Q: What does r²SCAN+U+rVV10 give for MnSO4 [Cmcm]?
A: The ρ_calc is 3.51 g/cm^3 and the E_compound − E_competing phases is -138 meV per atom.
Experiment gives it a density of 3.46 g/cm³ (α, X-ray density, from lattice constants).

Q: What does r²SCAN+rVV10 give for ScTi3N5 [Cm]?
A: The formation energy per atom is -1.83 eV/atom.

Q: What does PBE give for D022 TaPd₃ [#139]?
A: The ρ_calc is 13.36 g/cm^3, the E_compound − E_competing phases is -139 meV per atom, the E_coh per atom is 5.30 eV/atom and the DOS(E_F) is 0.36 per eV per atom.

Q: What does PBE0 give for RbBiF₆ (rubidium hexafluorobismuthate) [#225]?
A: The calculated minimum direct band gap is 6.71 eV and the ρ_calc is 3.04 g/cm^3.